Y4ZnGa3(010) slab (Imm2), 4.3 Å thick film by DFT-r2SCAN => mean distance to the nearest neighbour 2.713 Å, distance between the film's outermost nuclei 2.945 Å, shortest distance between two atoms 2.527 Å
Au5Cu (P-62m), (10-10) surface, 12.7 Å film by DFT-HSE06 => theoretical band gap 0.00 eV
Cd2OS (P3m1), Vac_O^×, supercell size: 36 atoms by B3LYP => theoretical widest gap near the Fermi level 1.944 eV, theoretical gap between filled and empty levels 1.944 eV
Y2Pt2Sn (P4/mbm), Fe substituting for Pt, 1 in 12 by BEEF-vdW (remark: doubtful: it includes the strain energy of another functional's geometry) => substitution energy 2.59 eV
Cu3Sn (P63/mmc), (0001) surface, 4.2 Å film by DFT-r2SCAN => work function 4.44 eV
Sc8P3Te3S (R-3m), Vac_P^×, 30 atoms per supercell, pure elements as reference by DFT-PBEsol => defect formation energy 3.99 eV
antimony telluride, Cl_Te (3-fold site) in a sheet, 1 out of 36 by DFT-HSE06 => theoretical widest gap near the Fermi level 0.936 eV, theoretical gap between filled and empty levels 0.000 eV
Ga3Al2P2As3 (C2), Fe substituting for Ga (next to 3 As and 1 P), 1 in 9 by DFT-r2SCAN => net spin moment of the cell 5 μB, largest spin moment on one atom 3.582 μB
AlBr4 (P-1), Cl_Br (site 2 of 4), 4.17% Cl-doped by HSE06+D3(BJ) => theoretical widest gap near the Fermi level 3.532 eV, theoretical gap between filled and empty levels 3.532 eV
Ta4VPd (Amm2) by optPBE-vdW => theoretical band gap 0.00 eV
Hf3S3Se2Te (P3m1), Vac_Hf^× (next to 3 S), 36 atoms per supercell, pure elements as reference by HSE06+D3(BJ) (remark: doubtful: it includes the strain energy of another functional's geometry) => defect formation energy 5.37 eV
Co2Pt3 (Fmmm) by DFT-r2SCAN => lattice constant a 3.818 Å, lattice constant b 3.819 Å, lattice constant c 18.86 Å, density 16.98 g/cm³, mean distance to the nearest neighbour 2.628 Å, mean distance from Pt to its 12 nearest neighbours 2.710 Å